Computed values

According to HSE06 on r2SCAN geometries, Cu_Ga substitutional defect in the Ga core of a pure-edge Lomer dislocation in cubic GaP (F-43m) (Burgers vector 1/2⟨110⟩, line along ⟨110⟩, glide plane (001), core structure: 5/7 ring, one defect per 15.4 Å of line) (remark: not checked against measurements; the crystal between the cell's cores is strongly sheared) has an equilibrium charge state q at the dislocation core for EF = E_VBM + Eg/2 of -1 e, a stable q (bulk site, EF − EV = Eg/2) of -2 e, a (0/-1) transition level above the bulk valence band maximum for the defect in bulk material of 0.22 eV and a (-1/-2) transition level above the bulk valence band maximum for the defect in bulk material of 0.80 eV.